Simulation summary

SnFeMn2 [F-43m], neutral Fe vacancy defect (Vac_{Fe}), cell size N_atoms = 32 by DFT-r2SCAN -> average DOS within approximately ±0.4 eV of the Fermi level 0.749 states/eV per atom, spin polarization around the Fermi energy -48.89 %, total magnetization of the cell 73.96 μB, maximum atom-resolved spin moment 3.706 μB
ordered AgCl0.5Br0.5 [I-42d], (110) face, 6.4 Å thick layer by HSEsol -> calculated Eg^dir 3.127 eV